First-principles data

We ran DFT (r2SCAN) on the fcc Rh(111) / ~10 Å melt-quenched Ta₂N / fcc Rh(111) junction (the lowest in energy of 3 small samples, listed from the bottom up, close-packed rows parallel, the two leads aligned) (remark: a learned potential made the glass; the film has at least partly crystallized) and found that its Q_Bader/A of the lower Rh is -6.7 e/nm², its net Bader charge per unit area of the Ta₂N is 13.5 e/nm² and its Bader charge transfer per unit area, top Rh (positive when this Rh donates electrons) is -6.8 e/nm².
We ran DFT (r2SCAN) on the fcc Rh(111)/N-terminated NaCl-type TaN(111) (7 atomic layers)/fcc Rh(111) stack (listed from the bottom up, matched at 4:3:4 surface cells, strained by up to 0.1%, each crystal's close-packed rows turned from the last one's by 30° then 30°, the two leads aligned) (remark: an idealized interface; a layer is distorted or partly rebuilt) and found that its Q_Bader/A of the lower Rh is -5.1 e/nm², its net Bader charge per unit area of the TaN is 10.1 e/nm² and its Bader charge transfer per unit area, top Rh (positive when this Rh donates electrons) is -5.1 e/nm².